{"compound": "bare monoclinic HfO2(-111) slab", "system": "one impact of a neutral 5 eV F atom, incident along the normal, on a line that passes 0.80 Å from O 1.2 Å below the top and 1.59 Å from Hf 1.2 Å below the top, slab at 0 K", "method": "r2SCAN molecular dynamics", "remark": "the total energy wasn't well conserved; one trajectory, not a mean", "highest recoil energy among the slab's oxygen atoms [eV]": 2.79, "highest recoil energy among the slab's hafnium atoms [eV]": 0.51}
{"compound": "SiO2 (amorphous, 1.4 free OH/nm²)", "system": "one impact of a neutral 25 eV Ar atom, incident along the normal, on a line that passes 1.52 Å from O 3.6 Å below the top and 1.12 Å from O 6.3 Å below the top, slab at 0 K", "method": "r2SCAN molecular dynamics", "remark": "the total energy wasn't well conserved; one trajectory, not a mean; a learned potential made the glass", "highest recoil energy among the slab's oxygen atoms [eV]": 3.47, "highest recoil energy among the slab's silicon atoms [eV]": 1.89, "highest recoil energy among the slab's hydrogen atoms [eV]": 0.21}